DFT results

At the r2SCAN+rVV10 level, a 3-atom Pd cluster on the bare m-HfO2(-111) surface (most stable cluster geometry obtained, surface reaction not included) (remark: this method missed its lab check) shows a binding energy per atom relative to isolated adatoms (positive = bound) of 0.40 eV, a binding energy of one atom to the rest of the adsorbed cluster, relative to an isolated adatom (positive if bound) of 0.87 eV and an average energy per atom needed to remove all atoms of the cluster from the surface to vacuum as free atoms of 2.78 eV.
At the harmonic transition-state theory on optB88-vdW//rev-vdW-DF2 level, scission of surface-bound Ti(NH)Cl4 into surface-bound TiCl4 and NH on the N/Ti termination of TiN(100) (remark: the same calculation in rev-vdW-DF2 missed its lab check on barriers; the barrier may be too low, as DFT didn't follow the whole path) shows a log10 of the forward rate constant in s⁻¹ at 200 °C of -8.5, a log10 of the forward rate constant in s⁻¹ at 300 °C of -4.8, a log10 of the forward rate constant in s⁻¹ at 400 °C of -2.2 and a log10 of the reverse rate constant in s⁻¹ at 300 °C, per site at unit coverages of -2.5.
At the HSE06 level, Ru on Sr's site in cubic SrTiO3 in Pm-3m (remark: a charge may not be stable; a further charge may be stable) shows a lowest stable net charge of -2 e.
At the r2SCAN-D4//ωB97X-D3(BJ) level, the reactant complex (RC) for the abstraction AlF3(g) + SiCl3(g) → AlF2(g) + SiCl3F(g) (multiplicity = 2) (remark: not checked against measurements) shows a H(298 K) − ΣH(free reactants, 298 K) of -55.7 kJ mol⁻¹.
According to LAK, an interstitial H atom in a stack of amorphous HfO2 between two W(110) electrodes, with 6.2 excess O atoms per nm² (3.8 angstrom beneath interface no. 1 within the electrode, 8.8×10¹³ per square centimetre) (remark: one site in one model; only its sign was checked against measurements) has a change in electron barrier height, ΔΦ_B,n (positive = higher EWF) of 0.00 eV.
At the PBEsol level, polar orthorhombic ZrO2 (space group Pca2_1) with 6.25% of the cations replaced by Al and 6.25% by Ta ((001) film, -2% biaxial strain, Zr28Al2Ta2O64 SQS cell, single domain, axis 1 = long axis, axis 3 ∥ P (fluorite reference)) (remark: not checked against measurements; functionals disagree widely) shows a piezoelectric coefficient e33 of -1.00 C/m².
According to CCSD(T)//ωB97X-D3(BJ), the gas-phase ligand-exchange reaction Ga(CH3)3 + SiH2Cl2 → Ga(CH3)2Cl + SiH2ClCH3 (remark: not checked against measurements) has a heat of reaction ΔH at 298 K of -61.1 kJ mol⁻¹.
At the PBEsol level, an SnS-type monolayer of GeSe (at -1% biaxial strain, relaxed from a polar start) (remark: not checked against measurements) shows a 2D membrane stress in the armchair (AC) direction (+ tensile, − compressive) of -0.63 N/m and a zigzag-direction 2D stress (positive in tension) of -0.88 N/m.
At the ωB97M-V//ωB97X-D3(BJ) level, gaseous CF3C(OH)CHC(O)CH2 (remark: not checked against measurements) shows an EA (adiabatic, to the rearranged anion) of 2.96 eV.
According to r2SCAN+rVV10, the etch step *Al + *OH + HBr(g) → *Al-Br + H2O(g) (HBr turning OH into H2O) on AlN(10-10), with one OH on each top Al and one H on each top N (0.93 nm² cell) (remark: the surface is metastable, as it has a lower form) has an E_HOMO − E_vac of the slab before reaction of -6.95 eV, a slab LUMO energy vs. vacuum before the reaction step of -1.85 eV, a highest occupied eigenvalue of the reacted slab, referenced to the vacuum level, with no gas-phase products present of -7.26 eV and an E_LUMO − E_vac of the slab (after the step, any gaseous product desorbed) of -2.18 eV.
According to r2SCAN+rVV10, the reaction Si-OH + NH3 → Si-NH2 + H2O of one molecule with one Si-OH bond in amorphous SiO2 with one OH group to six Si (modelled as Si36O75H6) (at one 1.61 Å bond picked for a low transition state, with the attacked Si bonded to 4 O, and the leaving O to 1 H and 1 Si at an angle of 125° to the bond) (remark: barely checked against measurements; the glass is a bond-switching model; probably about 0.2 eV too low, to judge by coupled cluster on molecules) has a saddle-point energy (isolated molecule + pristine glass taken as zero) of 0.90 eV.
According to r2SCAN + T-matrix and Boltzmann transport, C on Ga's site in zinc-blende GaAs in F-43m (charge -1, no free-carrier scattering, 1e20 defects/cm³) (remark: this method missed its lab check on dopants that give free carriers) has an average phonon-defect relaxation rate 1/τ at 0.5 THz, mass mismatch only of 0.0073 ns⁻¹, an average phonon-defect relaxation rate 1/τ at 1 THz, mass mismatch only of 0.13 ns⁻¹, an average phonon-defect relaxation rate 1/τ at 1.5 THz, mass mismatch only of 0.79 ns⁻¹, an average phonon-defect relaxation rate 1/τ at 2 THz, mass mismatch only of 4.4 ns⁻¹, an average phonon-defect relaxation rate 1/τ at 3 THz, mass mismatch only of 35 ns⁻¹ and an average phonon-defect relaxation rate 1/τ at 4 THz, mass mismatch only of 10 ns⁻¹.
According to optB88-vdW//rev-vdW-DF2, the elementary step NH2NH* + * → NH2N* + H* on Rh(111) (remark: the same calculation in rev-vdW-DF2 missed its lab check) has an energy barrier for the surface reaction from the adsorbed initial state of 1.28 eV.
According to RPBE on rescaled r2SCAN geometries, a freestanding 1.02 nm (001) film of tetragonal titanium monoaluminide in P4/mmm (5 atomic monolayers, Al termination top and bottom, 4-atom cell indexing) has a density of states at the Fermi level of 1.02 states/(eV atom).
At the ωB97M-V//ωB97X-D3(BJ) level, the gas-phase dissociative electron attachment e⁻ + ClCN → CN⁻ + Cl (parent molecule: cyanogen chloride) (remark: not checked against measurements) shows a minimum energy thermochemically required for the reaction at 0 K of 0.45 eV.
At the rev-vdW-DF2//r2SCAN+rVV10 level, the reaction CH3* + H* → CH4(g) (recombinative desorption) at an adatom and the nearest rest atom (N-CH3 and Ga-H) on GaN(0001)-2x2 (N adatoms, otherwise H-covered) (surface cell area 1.05 nm²) (remark: not checked against measurements) shows a ΔE_rxn (separated products) of 1.83 eV, a reaction energy to the adsorbed products, before desorption of 1.56 eV and a desorption energy E_des (gaseous product) of 0.28 eV.